Formula, Symmetry, Method, Calculated lowest direct bandgap [eV], Calculated E_g (with SOC) [eV]
Ba₄In₂Te₂Se₅, P4/mbm, HSE, 2.75, 2.53